With HSE06, we obtain for a K dopant on an In site (K_In) in InAl₇N₈ (space group No. 8) (ordered compound, μ_i set to the pure elements) (remark: not checked against measurements) a defect formation energy at mid-gap of 5.72 eV, a stable charge state q at midgap E_F of -1 e, a formation energy (charge +2, Fermi level at VBM) of 4.48 eV, a formation energy (charge +1, Fermi level at VBM) of 5.05 eV, a formation energy (charge 0, Fermi level at VBM) of 6.22 eV and a formation energy (charge -1, Fermi level at VBM) of 7.99 eV.